Crystal & Space group & Functional & Remark & Formation energy [eV per atom] \\
\hline
cubic TiNi$_{2}$Au intermetallic & #225 & DFT (PBEsol) & - & -0.34 \\
orthorhombic FeCoB (iron cobalt boride) & #69 & DFT-LDA & doubtful: it includes the strain energy of another functional's geometry & -0.34 \\
NaCuO & F-43m & r2SCAN+D3(BJ) & doubtful: it includes the strain energy of another functional's geometry & -0.56 \\
MgZn4S5 & R3m & MACE-MPA-0 (machine-learned potential) & - & -0.93 \\
monoclinic Al$_{2}$Ga$_{2}$InYAs$_{6}$ & #8 & DFT-LDA & - & -0.40 \\
orthorhombic Ti$_{2}$RuIrO$_{8}$ (titanium ruthenium iridium oxide) & #35 & DFT-LDA & doubtful: it includes the strain energy of another functional's geometry & -2.47 \\
monoclinic GeSi$_{2}$Sb$_{4}$ & #11 & PET-OMat-S (machine-learned potential) & - & 0.33 \\
hexagonal CaLiAs (calcium lithium arsenide) & #189 & revPBE & doubtful: it includes the strain energy of another functional's geometry & -1.03 \\